crystal; system; functional; d(C_ads–Ni_surf), shortest [Å]; longest carbon-hydrogen bond length in the adsorbate [Å]; max. C-C bond length (adsorbate) [Å]
CH2CHCH2 on Si-terminated NiSi2(111) with 15.6 Ni atoms per nm² preadsorbed; periodic surface cell of 1.15 square nanometres; rev-vdW-DF2; 2.01; 1.10; 1.46